Simulation summary

When Eu2H3Cl (No. 164) is calculated with HSE, the computed Eg is 1.3 eV. We ran r2SCAN shifted to the HSE06 gap on LiCr5S8 (No. 8) and found that its long-wavelength refractive index is 2.82, its electronic dielectric constant is 7.97, its n at 589 nm is 3.31, its long-wavelength Δn is 0.136, its Δn(589 nm) is 0.216 and its threshold energy for direct absorption of 1 per micrometer is 2.25 eV. When CdIn2Cl2F2 (No. 12) is calculated with r2SCAN+rVV10, the Cd 4d orbital occupancy per atom is 10, the centroid of the occupied Cd 4d PDOS (E_VBM = 0) is -7.83 eV, the In 5s orbital occupancy per atom is 1.7, the centroid of the occupied In 5s PDOS (E_VBM = 0) is -1.86 eV, the In 5p orbital occupancy per atom is 0.7 and the centroid of the occupied In 5p PDOS (E_VBM = 0) is -3.14 eV. We ran r²SCAN on CuHgF3 (P-1) and found that its absolute local spin moment on Cu including SOC is 0.75 μB. When Sc4IrAg3 (No. 166) is calculated with r²SCAN, the mean atoms-in-molecules (AIM) basin volume for Sc is 11.3 Å^3, the mean atoms-in-molecules (AIM) basin volume for Ir is 30.6 Å^3 and the mean atoms-in-molecules (AIM) basin volume for Ag is 25.3 Å^3. When Pd2SnTe3 (No. 164) is calculated with r2SCAN+rVV10, the elastic constant C11 is 104 GPa, the elastic constant C12 is 44.6 GPa, the elastic constant C13 is 48.3 GPa, the elastic constant C33 is 71.6 GPa, the elastic constant C44 is 32.9 GPa and the elastic constant C14 is 17.4 GPa. When C25H32F6NO2PRu (No. 1) is calculated with r2SCAN+SOC, the spin splitting of the valence band is 14 meV, the linear-in-k valence-band spin-splitting parameter is 0.11 eV Å, the spin splitting of the conduction band is 0.00 meV and the SOC-induced spin-splitting parameter α (conduction band) is 0.05 eV Å. We ran r2SCAN+rVV10 on AgGeTe3 (No. 9) and found that its effective hole mass mh along the reciprocal axis a* is 1.4 m0, its effective hole mass parallel to b is 1.4 m0 and its mh* along c is 2.7 m0. When CuZn5Ga (No. 15) is calculated with r²SCAN, the shortest Cu–Zn distance is 2.48 Å, the dNN(Zn–Zn) is 2.53 Å and the dNN(Ga–Ga) is 2.64 Å. When SnAs2O7 (P21/c) is calculated with r2SCAN+SOC, the spin splitting of the valence band is 0.00 meV, the linear-in-k valence-band spin-splitting parameter is 0.00 eV Å, the spin splitting of the conduction band is 0.00 meV and the SOC-induced spin-splitting parameter α (conduction band) is 0.00 eV Å. We ran r2SCAN+rVV10 shifted to the HSE06 gap on ordered Cs0.6Rb0.4H (No. 12) and found that its threshold energy for direct absorption of 1 per micrometer is 3.36 eV, its computed absorption onset relative to the band gap is 0.11 eV, its threshold energy for direct absorption of 10 per micrometer is 3.82 eV, its direct absorption coefficient at 589 nm is 0.00 per μm and its photovoltaic efficiency limit of a 0.5 μm film from direct optical transitions is 1.8 %. We ran r²SCAN on PdAuSb2 (No. 164) and found that its elastic shear modulus is 20.1 GPa, its E-modulus is 56.5 GPa, its Poisson's ratio ν is 0.41, its density ρ is 10.2 g cm⁻³, its bulk modulus is 99.3 GPa and its elastic anisotropy (universal index) is 1.3. When BaCuAs (I41md) is calculated with r2SCAN+rVV10, the convex hull distance ΔE_hull is 42 meV per atom, the atomisation energy per atom is 4.01 eV per atom and the density ρ is 6.24 g cm⁻³. When SrPuO2(SeO3)2 (No. 2) is calculated with r²SCAN, the formation energy is -2.0 eV per atom. When In(SeH)Se (No. 9) is calculated with r2SCAN+rVV10, the in-plane effective electron mass m*e,∥ is 0.18 m0, the electron DOS effective mass is 0.18 m0, the conduction-band effective DOS at 300 K is 1.9e+18 per cm³, the energy offset of the second conduction band from the first is 1.54 eV, the mh is 1.1 m0 and the in-plane effective mass of holes is 0.78 m0. When SmRuGe (P4/nmm) is calculated with r²SCAN, the average Sm Bader charge is 1.41 e, the average Ru Bader charge is -0.73 e and the average Ge Bader charge is -0.68 e. We ran r²SCAN on Zr4TiIn3 (No. 139) and found that its mean atoms-in-molecules (AIM) basin volume for Zr is 19.2 Å^3, its mean atoms-in-molecules (AIM) basin volume for Ti is 16.5 Å^3 and its mean atoms-in-molecules (AIM) basin volume for In is 26.6 Å^3. When CaAgZnGe2 (No. 119) is calculated with r²SCAN, the Vzz at the Zn nucleus is -2.45 ×10²¹ V/m², the ηQ(Zn) is 0.00, the magnitude of CQ(Zn) is 7.22 MHz, the highest nuclear quadrupole resonance frequency of zinc is 2.17 MHz, the Vzz at the Ge nucleus is 4.12 ×10²¹ V/m² and the ηQ(Ge) is 0.28. When SrCaLa2Ni (No. 123) is calculated with r²SCAN, the wavelength of the dip in reflectivity is 440 nm and the reflectivity at the bottom of the spectral dip is 50 %. We ran r²SCAN on Zr3Mn6P5 (No. 59) and found that its computed Eg is 0.0 eV. When BaCu3V2O8(OH)2 (C2/m) is calculated with r²SCAN, the computed minimum direct band gap is 1.11 eV. We ran r²SCAN on La2Au12Al7 (P-6) and found that its Fermi-level density of states is 0.38 per eV per atom. When PmCmV2O8 (I-4m2) is calculated with r²SCAN, the shortest V–O distance is 1.71 Å, the closest curium–oxygen separation is 2.39 Å and the shortest Pm–O distance is 2.39 Å. When C12H10O2PbS2 (P21/c) is calculated with r2SCAN+rVV10, the effective electron mass in the b direction is 0.42 m0 and the electron effective mass along the c axis is 0.55 m0. When BaPdPtO6 (No. 149) is calculated with r²SCAN, the mean atoms-in-molecules (AIM) basin volume for Ba is 25.8 Å^3, the mean atoms-in-molecules (AIM) basin volume for Pd is 10.8 Å^3, the mean atoms-in-molecules (AIM) basin volume for Pt is 11.7 Å^3 and the mean atoms-in-molecules (AIM) basin volume for O is 14.6 Å^3. When Zr6PdZn (Pm-3) is calculated with r²SCAN, the formation energy is -0.2 eV per atom. When NpHI6 (No. 12) is calculated with r2SCAN+rVV10, the absolute local spin moment on Np including SOC is 2.57 μB. When Ti4MoMn5 (No. 123) is calculated with r²SCAN, the maximum spin moment within an atomic sphere is 2.24 μB. When La2NiPtN (P4/mmm) is calculated with r²SCAN, the La 5d orbital occupancy per atom is 1.9, the occupied La 5d band center relative to the Fermi level is -2.91 eV, the La 4f orbital occupancy per atom is 0.2, the occupied La 4f band center relative to the Fermi level is -2.46 eV, the Ni 3d orbital occupancy per atom is 8.6 and the occupied Ni 3d band center relative to the Fermi level is -2.19 eV. When (CH6N3)(BF4) (R3m) is calculated with r2SCAN+rVV10, the energy offset between the first and second valence bands is 0.00 eV. We ran r2SCAN+rVV10 on Cs2CeI4Cl2 (No. 12) and found that its computed direct band gap with SOC is 0.87 eV. When monoclinic Y2O3 is calculated with GW (G0W0@r2SCAN), the computed Eg is 6.2 eV. In the lab, Y2O3 (Ia-3) shows a band gap of 5.6 eV (approximate value).